First-principles data

MoPt2Ag (P4/mmm) by r2SCAN (remark: metallic, and in good metals electrons carry most of the heat) -> Pugh's ductility index (B/G) 2.40, longitudinal speed of sound 4.51 km s⁻¹, transverse sound velocity 2.33 km s⁻¹, vm 2.61 km s⁻¹, Debye temperature 311 K, minimum lattice thermal conductivity κ_min 0.82 W/m·K
SrPdTe (P6_3/mmc) by r2SCAN+rVV10 -> Pugh's ductility index (B/G) 2.15, longitudinal speed of sound 3.83 km s⁻¹, transverse sound velocity 2.05 km s⁻¹, vm 2.29 km s⁻¹, Debye temperature 230 K, minimum lattice thermal conductivity κ_min 0.50 W/m·K
SrMgAu4Al2 (R-3m) by r2SCAN (remark: metallic, and in good metals electrons carry most of the heat) -> Pugh's ductility index (B/G) 2.47, longitudinal speed of sound 3.50 km s⁻¹, transverse sound velocity 1.79 km s⁻¹, vm 2.01 km s⁻¹, Debye temperature 220 K, minimum lattice thermal conductivity κ_min 0.53 W/m·K
Hf2Rh4Pd2B (I4/mmm) by r2SCAN (remark: metallic, and in good metals electrons carry most of the heat) -> Pugh's ductility index (B/G) 2.50, longitudinal speed of sound 5.25 km s⁻¹, transverse sound velocity 2.68 km s⁻¹, vm 3.00 km s⁻¹, Debye temperature 367 K, minimum lattice thermal conductivity κ_min 1.0 W/m·K
Rh4PdGa3 (P4/mmm) by r2SCAN (remark: metallic, and in good metals electrons carry most of the heat) -> Pugh's ductility index (B/G) 3.01, longitudinal speed of sound 5.28 km s⁻¹, transverse sound velocity 2.53 km s⁻¹, vm 2.85 km s⁻¹, Debye temperature 353 K, minimum lattice thermal conductivity κ_min 1.0 W/m·K
Ba2FeScAsO3 (P4/nmm) by r2SCAN -> Pugh's ductility index (B/G) 1.75, longitudinal speed of sound 5.09 km s⁻¹, transverse sound velocity 2.90 km s⁻¹, vm 3.23 km s⁻¹, Debye temperature 366 K, minimum lattice thermal conductivity κ_min 0.88 W/m·K
Sr2Mo2O5N (Pmmm) by r2SCAN+U (remark: metallic, and in good metals electrons carry most of the heat) -> Pugh's ductility index (B/G) 1.96, longitudinal speed of sound 7.23 km s⁻¹, transverse sound velocity 3.99 km s⁻¹, vm 4.44 km s⁻¹, Debye temperature 566 K, minimum lattice thermal conductivity κ_min 1.5 W/m·K
lithium dihydrogen phosphite (Pna2_1) by r2SCAN -> Pugh's ductility index (B/G) 1.91, longitudinal speed of sound 5.06 km s⁻¹, transverse sound velocity 2.81 km s⁻¹, vm 3.13 km s⁻¹, Debye temperature 429 K, minimum lattice thermal conductivity κ_min 1.3 W/m·K
Y2Rh3Si5 (C2/c) by r2SCAN (remark: metallic, and in good metals electrons carry most of the heat) -> Pugh's ductility index (B/G) 2.17, longitudinal speed of sound 6.30 km s⁻¹, transverse sound velocity 3.37 km s⁻¹, vm 3.76 km s⁻¹, Debye temperature 442 K, minimum lattice thermal conductivity κ_min 1.1 W/m·K
Sc7P3 (P63mc) by r2SCAN (remark: metallic, and in good metals electrons carry most of the heat) -> Pugh's ductility index (B/G) 1.76, longitudinal speed of sound 6.62 km s⁻¹, transverse sound velocity 3.77 km s⁻¹, vm 4.19 km s⁻¹, Debye temperature 461 K, minimum lattice thermal conductivity κ_min 1.1 W/m·K
Ag4ZnGa5 (C2/m) by r2SCAN (remark: metallic, and in good metals electrons carry most of the heat) -> Pugh's ductility index (B/G) 2.88, longitudinal speed of sound 3.66 km s⁻¹, transverse sound velocity 1.79 km s⁻¹, vm 2.01 km s⁻¹, Debye temperature 229 K, minimum lattice thermal conductivity κ_min 0.59 W/m·K
Mg4PdZn (I422) by r2SCAN (remark: metallic, and in good metals electrons carry most of the heat) -> Pugh's ductility index (B/G) 2.96, longitudinal speed of sound 4.79 km s⁻¹, transverse sound velocity 2.31 km s⁻¹, vm 2.60 km s⁻¹, Debye temperature 291 K, minimum lattice thermal conductivity κ_min 0.74 W/m·K
Ag5SbTe4 (C2/m) by r2SCAN+rVV10 (remark: metallic, and in good metals electrons carry most of the heat) -> Pugh's ductility index (B/G) 3.70, longitudinal speed of sound 3.03 km s⁻¹, transverse sound velocity 1.35 km s⁻¹, vm 1.52 km s⁻¹, Debye temperature 154 K, minimum lattice thermal conductivity κ_min 0.37 W/m·K
BaSe2F10 (C2/c) by r2SCAN+rVV10 -> Pugh's ductility index (B/G) 2.14, longitudinal speed of sound 3.32 km s⁻¹, transverse sound velocity 1.78 km s⁻¹, vm 1.99 km s⁻¹, Debye temperature 246 K, minimum lattice thermal conductivity κ_min 0.66 W/m·K
Er2Al3Ge4 (Cmce) by r2SCAN (remark: metallic, and in good metals electrons carry most of the heat) -> Pugh's ductility index (B/G) 1.87, longitudinal speed of sound 4.57 km s⁻¹, transverse sound velocity 2.55 km s⁻¹, vm 2.84 km s⁻¹, Debye temperature 318 K, minimum lattice thermal conductivity κ_min 0.76 W/m·K
LaRh2Si (Cmcm) by r2SCAN (remark: metallic, and in good metals electrons carry most of the heat) -> Pugh's ductility index (B/G) 2.77, longitudinal speed of sound 5.01 km s⁻¹, transverse sound velocity 2.47 km s⁻¹, vm 2.77 km s⁻¹, Debye temperature 310 K, minimum lattice thermal conductivity κ_min 0.78 W/m·K
Hf2ZrSi (Cmcm) by r2SCAN (remark: metallic, and in good metals electrons carry most of the heat) -> Pugh's ductility index (B/G) 1.83, longitudinal speed of sound 4.73 km s⁻¹, transverse sound velocity 2.66 km s⁻¹, vm 2.96 km s⁻¹, Debye temperature 323 K, minimum lattice thermal conductivity κ_min 0.75 W/m·K
La8NiGa2 (C2/m) by r2SCAN (remark: metallic, and in good metals electrons carry most of the heat) -> Pugh's ductility index (B/G) 2.74, longitudinal speed of sound 2.91 km s⁻¹, transverse sound velocity 1.44 km s⁻¹, vm 1.62 km s⁻¹, Debye temperature 156 K, minimum lattice thermal conductivity κ_min 0.34 W/m·K
Cu3S2 (P-42_1m) by r2SCAN (remark: metallic, and in good metals electrons carry most of the heat) -> Pugh's ductility index (B/G) 3.27, longitudinal speed of sound 5.07 km s⁻¹, transverse sound velocity 2.36 km s⁻¹, vm 2.66 km s⁻¹, Debye temperature 319 K, minimum lattice thermal conductivity κ_min 0.88 W/m·K
Mg2IrAg (P4/mmm) by r2SCAN (remark: metallic, and in good metals electrons carry most of the heat) -> Pugh's ductility index (B/G) 2.11, longitudinal speed of sound 4.22 km s⁻¹, transverse sound velocity 2.28 km s⁻¹, vm 2.54 km s⁻¹, Debye temperature 299 K, minimum lattice thermal conductivity κ_min 0.76 W/m·K
Mg2Rh3P (R-3m) by r2SCAN (remark: metallic, and in good metals electrons carry most of the heat) -> Pugh's ductility index (B/G) 2.29, longitudinal speed of sound 6.00 km s⁻¹, transverse sound velocity 3.15 km s⁻¹, vm 3.52 km s⁻¹, Debye temperature 426 K, minimum lattice thermal conductivity κ_min 1.1 W/m·K
La2IrGe2 (C2/m) by r2SCAN (remark: metallic, and in good metals electrons carry most of the heat) -> Pugh's ductility index (B/G) 2.56, longitudinal speed of sound 3.78 km s⁻¹, transverse sound velocity 1.92 km s⁻¹, vm 2.15 km s⁻¹, Debye temperature 222 K, minimum lattice thermal conductivity κ_min 0.51 W/m·K
Mg2ZnAs2 (Ibam) by r2SCAN -> Pugh's ductility index (B/G) 1.98, longitudinal speed of sound 4.93 km s⁻¹, transverse sound velocity 2.71 km s⁻¹, vm 3.02 km s⁻¹, Debye temperature 333 K, minimum lattice thermal conductivity κ_min 0.79 W/m·K
SrCuScTe2S (Cmcm) by r2SCAN -> Pugh's ductility index (B/G) 1.61, longitudinal speed of sound 4.25 km s⁻¹, transverse sound velocity 2.48 km s⁻¹, vm 2.75 km s⁻¹, Debye temperature 280 K, minimum lattice thermal conductivity κ_min 0.60 W/m·K